First-principles data

Crystal  System  Theory  Remark  Quadrupole interaction constant C_Q of the ⁷¹Ga nucleus [MHz]
InGaZnO4 in the amorphous state  Ga atom (bonded to 4 O; to 5 O without the defect; 2.92 Å from the defect) at an O vacancy holding one H (charge -1; as H on metal; the missing O was bonded to 1 Ga and 3 Zn; nearest metals Zn at 1.8 Å, Zn at 1.9 Å, Zn at 2.0 Å, Ga at 3.0 Å and In at 3.3 Å)  HSE06 on r²SCAN geometries  such values missed their lab check; a learned potential made the glass; it may ionize in a larger cell; metals trap two of the electrons, and in HSE06 such forms are almost never as stable as charge +1  -25.5